Calculated properties

Formula  Space group  System  Theory  Remark  Result  measured
Ti-Mn-Fe-Al compound TiMnFeAl  F-43m  -  DFT-r2SCAN  doubtful  length of lattice vector a 6.036 Å  -
LaPtGe2  P21/m  -  DFT-r2SCAN  -  length of lattice vector a 4.430 Å; b lattice parameter 4.432 Å; c 8.897 Å; D_calc 9.407 g/cm³; mean distance to the closest neighbouring atom 2.692 Å; mean bond length at the Pt site for 5-fold coordination 2.514 Å  -
niobium manganese germanide Nb2Mn3Ge  R-3m  Ta_Nb, doped with 6.25% tantalum  DFT-PBEsol  -  length of lattice vector a 4.815 Å; c 11.96 Å; average bond length at the dopant site (16 nearest neighbors) 2.866 Å; atomic volume change ΔΩ/Ω0 0.012 %  -
FePt3  P4/mmm  -  DFT-PBEsol  -  length of lattice vector a 3.868 Å; c 3.826 Å  -
Zn3V2O8  Cmce  P substituting for Zn (site 1 of 2), 1 in 6  DFT-r2SCAN  -  length of lattice vector a 5.886 Å; b lattice parameter 11.74 Å; c 8.041 Å; average bond length at the dopant site (6 nearest neighbors) 1.738 Å; atomic volume change ΔΩ/Ω0 -3.547 %  -
magnesium cobalt vanadium oxide MgCo2V2O8  C2/m  Sn_V, 1/4 substitution  DFT-r2SCAN  -  length of lattice vector a 9.997 Å; b lattice parameter 5.956 Å; c 5.820 Å; average bond length at the dopant site (4 nearest neighbors) 1.952 Å; atomic volume change ΔΩ/Ω0 2.587 %  -
indium gallium nitride InGa3N4  P3m1  Sn_Ga (site 3 of 6), 1/18 substitution  DFT-r2SCAN  -  length of lattice vector a 3.285 Å; c 21.58 Å; average bond length at the dopant site (4 nearest neighbors) 2.088 Å; atomic volume change ΔΩ/Ω0 1.808 %  -
titanium aluminum nitride Ti6Al2N  Fm-3m  Zr_Ti, 1/24 substitution  DFT-PBEsol  -  length of lattice vector a 8.133 Å; mean nearest-neighbor distance dNN of the dopant site 2.229 Å; atomic volume change ΔΩ/Ω0 1.090 %  -
Ca2Cu7Al3  P2/m  In substituting for Al (next to 2 Al and 6 Cu), 1 in 6  DFT-r2SCAN  -  length of lattice vector a 5.249 Å; b lattice parameter 4.097 Å; c 8.952 Å; average bond length at the dopant site (8 nearest neighbors) 2.705 Å; atomic volume change ΔΩ/Ω0 2.055 %  -
tetragonal BaMoO4  -  Sb_Mo, 1/8 substitution  DFT-r2SCAN  -  length of lattice vector a 5.636 Å; c 12.72 Å; average bond length at the dopant site (4 nearest neighbors) 1.883 Å; atomic volume change ΔΩ/Ω0 0.458 %  -
calcium manganese oxide CaMn2O8  P-3m1  -  r2SCAN+D3(BJ)  -  length of lattice vector a 6.020 Å; c 4.998 Å; D_calc 2.942 g/cm³; mean distance to the closest neighbouring atom 1.655 Å; mean bond length at the Mn site for 4-fold coordination 1.592 Å  -
MoNi2Cu  P4/mmm  Al substituting for Ni, 1 in 16  DFT-r2SCAN  -  length of lattice vector a 2.596 Å; c 7.132 Å; average bond length at the dopant site (12 nearest neighbors) 2.606 Å; atomic volume change ΔΩ/Ω0 0.869 %  -
Cu3AsSe4  Pmn21  -  DFT-r2SCAN  -  length of lattice vector a 7.814 Å; b lattice parameter 6.763 Å; c 6.463 Å  -
tin sulfide SnS  P21/m  -  r2SCAN+rVV10  -  length of lattice vector a 4.255 Å; b lattice parameter 4.014 Å; c 5.970 Å  -
niobium indium antimonide Nb12InSb3  Pmmm  -  DFT-r2SCAN  -  length of lattice vector a 5.295 Å; b lattice parameter 5.300 Å; c 10.55 Å  -
SnGeSSe3  P3m1  Sb_Ge (next to 6 Se), 1/6 substitution  r2SCAN+D3(BJ)  -  length of lattice vector a 3.691 Å; c 24.55 Å; average bond length at the dopant site (6 nearest neighbors) 2.731 Å; atomic volume change ΔΩ/Ω0 1.745 %  -
Hf-Pd-Ag compound HfPd2Ag  P4/mmm  -  DFT-r2SCAN  -  length of lattice vector a 3.415 Å; c 5.785 Å  -
Ag3Cd  Pm-3m  -  DFT-r2SCAN  -  length of lattice vector a 4.159 Å; D_calc 10.06 g/cm³; mean distance to the closest neighbouring atom 2.941 Å; mean bond length at the Ag site for 12-fold coordination 2.941 Å  -
MgCdZn2Te4  R3m  -  DFT-HSE06  -  length of lattice vector a 4.468 Å; c 44.06 Å; D_calc 5.087 g/cm³; mean distance to the closest neighbouring atom 2.703 Å; min. internuclear distance 2.657 Å  -
Mg-La-Pd-In compound MgLaPd4In2  R-3m  Cd_Mg, 1/4 substitution  DFT-r2SCAN  -  length of lattice vector a 4.556 Å; c 26.23 Å; average bond length at the dopant site (8 nearest neighbors) 2.783 Å; atomic volume change ΔΩ/Ω0 0.478 %  -
scandium indium gallium nitride Sc3In3Ga2N8  P2/m  Sn_Ga (site 2 of 2), 1/4 substitution  DFT-r2SCAN  -  length of lattice vector a 5.540 Å; b lattice parameter 6.422 Å; c 5.578 Å; average bond length at the dopant site (6 nearest neighbors) 2.272 Å; atomic volume change ΔΩ/Ω0 2.605 %  -
Ca-Cu-Ga compound CaCu2Ga3  P6/mmm  Pd_Cu, 1/12 substitution  DFT-r2SCAN  -  length of lattice vector a 5.325 Å; c 4.065 Å; average bond length at the dopant site (6 nearest neighbors) 2.582 Å; atomic volume change ΔΩ/Ω0 0.691 %  -
tantalum tungsten carbide Ta3W2C5  Immm  -  DFT-r2SCAN  -  length of lattice vector a 3.127 Å; b lattice parameter 4.427 Å; c 15.61 Å; D_calc 14.92 g/cm³; mean distance to the closest neighbouring atom 2.201 Å; min. internuclear distance 2.193 Å  -
sodium nickel lead oxide Na2NiPbO4  P2/m  F_O (next to 3 Na, 2 Ni and 1 Pb), doped with 6.25% fluorine  DFT-r2SCAN  -  length of lattice vector a 5.479 Å; b lattice parameter 3.258 Å; c 5.703 Å; average bond length at the dopant site (6 nearest neighbors) 2.381 Å; atomic volume change ΔΩ/Ω0 1.810 %  -
Y-Cu-Sn compound Y4CuSn8  Pmm2  La_Y (site 2 of 4), 1/8 substitution  DFT-r2SCAN  -  length of lattice vector a 4.347 Å; b lattice parameter 4.418 Å; c 17.41 Å; average bond length at the dopant site (10 nearest neighbors) 3.312 Å; atomic volume change ΔΩ/Ω0 1.696 %  -
Ti-Ta-Nb-Ru compound Ti3TaNb2Ru6  P-3m1  -  DFT-r2SCAN  -  length of lattice vector a 4.402 Å; c 10.80 Å; D_calc 10.23 g/cm³; mean distance to the closest neighbouring atom 2.688 Å; min. internuclear distance 2.681 Å  -
spinel MnFe2O4  -  Ru_Fe, 1/8 substitution  DFT-r2SCAN  doubtful  length of lattice vector a 8.571 Å; average bond length at the dopant site (6 nearest neighbors) 2.015 Å; atomic volume change ΔΩ/Ω0 -0.065 %  -
iridium silicide Ir2Si  Pnma  -  DFT-r2SCAN  -  length of lattice vector a 5.280 Å; b lattice parameter 3.984 Å; c 7.669 Å; D_calc 16.98 g/cm³; mean distance to the closest neighbouring atom 2.423 Å; mean bond length at the Si site for 7-fold coordination 2.476 Å  density = 17.066 g/cm³ (X-ray)
Cu3PSe4  P-43m  -  DFT-r2SCAN  -  length of lattice vector a 5.474 Å  -
W2SeTe3  -  Mo substituting for W (next to 2 Se and 4 Te) in a sheet, 1 in 12  DFT-r2SCAN  -  length of lattice vector a 3.498 Å; b lattice parameter 6.052 Å; thickness d from the bottommost to the topmost atom 3.671 Å; average bond length at the dopant site (6 nearest neighbors) 2.670 Å; per-atom area change ΔA/A0 0.044 %  -
Sc-Ni-Zn compound Sc2Ni3Zn  P63/mmc  Ti_Sc, 1/12 substitution  DFT-r2SCAN  -  length of lattice vector a 4.980 Å; c 7.791 Å; average bond length at the dopant site (16 nearest neighbors) 2.885 Å; atomic volume change ΔΩ/Ω0 -0.725 %  -
GaAl3B2As6  P3m1  Ge_As (site 3 of 6), 1/24 substitution  DFT-r2SCAN  -  length of lattice vector a 3.804 Å; c 18.95 Å; average bond length at the dopant site (4 nearest neighbors) 2.410 Å; atomic volume change ΔΩ/Ω0 -0.010 %  -